{"formula": "CePd₂Al₇In", "sg": "Cm", "xc": "rVV10", "remark": "doubtful: it includes the strain energy of another functional's geometry", "excess enthalpy over a mechanical mixture of C2/m CePd₂Al₈ and C2/m CePd₂In₈ [meV per atom]": 33.05}